Calculated properties

r2SCAN with HSE06's shift run on amorphous Te56Se39Sb5 (remark: a learned potential made the glass) finished: refractive index at 1550 nm = 4.376
r2SCAN with HSE06's shift run on amorphous Ge49Te31S13Sb7 (remark: a learned potential made the glass) finished: refractive index at 1550 nm = 4.521
r2SCAN with HSE06's shift run on amorphous Se53Te37As10 (remark: a learned potential made the glass) finished: refractive index at 1550 nm = 3.906
r2SCAN with HSE06's shift run on amorphous Sb26Ge18S47Te9 (remark: a learned potential made the glass) finished: refractive index at 1550 nm = 3.117